Computed values

We ran r2SCAN+rVV10 on UOCl₃ (Cmcm) and found that its bulk elastic modulus is 35 GPa. When Cr₂Mo₂N₅ (I4/mmm) is calculated with r2SCANh, the magnetic moment is 0.0 μB per atom.